Computed values

Within r2SCAN+rVV10, orthorhombic Ge6 Sc3 Te1 Zr4 in #59 is found to have an enthalpy of formation of -0.96 eV atom⁻¹.